{"compound": "yuanjiangite (AuSn)", "system": "dilute Ge impurity", "method": "r2SCAN", "remark": "it replaces Sn", "solution energy at the solubility limit [eV]": 0.34, "solute misfit volume [Å³ per solute atom]": -6.2}
{"compound": "SrPdBi", "space_group": "Pnma, orthorhombic", "system": "dilute Al impurity", "method": "r2SCAN+rVV10", "remark": "it replaces Bi", "solution energy at the solubility limit [eV]": 1.68, "solute misfit volume [Å³ per solute atom]": -8.2}
{"compound": "Cu2HgSnTe4", "space_group": "I-42m", "system": "dilute Al solute", "method": "r2SCAN+rVV10", "remark": "it replaces Sn", "solution energy at the solubility limit [eV]": 0.00, "solute misfit volume [Å³ per solute atom]": -14.8}
{"compound": "niobium phosphide", "space_group": "I41md, tetragonal", "system": "dilute Ag impurity", "method": "r2SCAN", "remark": "it replaces Nb", "solution energy at the solubility limit [eV]": 2.38, "solute misfit volume [Å³ per solute atom]": 4.5}